DFT results

With DFT-r2SCAN, we obtain for Zn$_{4}$Si$_{2}$O$_{7}$(OH)$_{2}$·H$_{2}$O [Imm2] a net moment of 0.00 μB per atom.
With DFT-r2SCAN, we obtain for Li$_{3}$CdZn$_{2}$Sb$_{3}$ [Imm2] a net moment of 0.00 μB per atom.
Calculations on ScO(OH) [Cmc2$_{1}$] with HSE06+D3 yield a net moment of 0.00 μB per atom.
Calculations on Cs2CuTiCl6 [I4/mmm] with DFT-HSE06 yield a net moment of 0.10 μB per atom.
With DFT-r2SCAN, we obtain for Li$_{2}$CoH$_{4}$ [I4/mmm] a net moment of 0.00 μB per atom.
With DFT-r2SCAN, we obtain for Ba$_{2}$SnH$_{6}$ [R-3m] a net moment of 0.00 μB per atom.
With DFT-r2SCAN, we obtain for Sr$_{2}$N [P-3m1] a net moment of 0.00 μB per atom.
Calculations on Lu$_{2}$IrGeTe [R3m] with DFT-r2SCAN yield a net moment of 0.00 μB per atom.
With DFT-r2SCAN, we obtain for TiO$_{2}$ [Fd-3m] a net moment of 0.00 μB per atom.
Calculations on Cu$_{3}$MgS$_{8}$ [P2/m] with DFT-r2SCAN yield a net moment of 0.00 μB per atom.
With r2SCAN+rVV10, we obtain for PdNb$_{2}$S$_{6}$ [C2/m] a net moment of 0.00 μB per atom.
With r2SCAN+rVV10, we obtain for Ca6CBi2O [Fm-3m] a net moment of 0.00 μB per atom.
Calculations on TaGa3 [I4/mmm] with DFT-PBE yield a net moment of 0.00 μB per atom.
With r2SCAN+rVV10, we obtain for NaVWO$_{6}$ [R3] a net moment of 0.00 μB per atom.
Calculations on Rb$_{2}$PdCl$_{4}$ [P4/mmm] with r2SCAN+rVV10 yield a net moment of 0.00 μB per atom.
With DFT-r2SCAN, we obtain for Cu3Te2 [P4mm] a net moment of 0.00 μB per atom.
With DFT-HSE06, we obtain for Ga$_{11}$P$_{9}$Se$_{2}$S [I2$_{1}$2$_{1}$2$_{1}$] a net moment of 0.00 μB per atom.
With DFT-PBEsol, we obtain for NaCa$_{2}$ [I4/mmm] a net moment of 0.00 μB per atom.
Calculations on BaCdO2 [Pnma] with DFT-r2SCAN yield a net moment of 0.00 μB per atom.
With r2SCAN+rVV10, we obtain for K$_{2}$VO$_{2}$N [Cmce] a net moment of 0.00 μB per atom.
Calculations on AlSiSe [R-3m] with r2SCAN+rVV10 yield a net moment of 0.00 μB per atom.
Calculations on WTeO$_{6}$ [R-3] with DFT-r2SCAN yield a net moment of 0.00 μB per atom.
With DFT-r2SCAN, we obtain for PdSbPo [P2$_{1}$3] a net moment of 0.00 μB per atom.
Calculations on BaMnGe [P4/nmm] with DFT-r2SCAN yield a net moment of 0.00 μB per atom.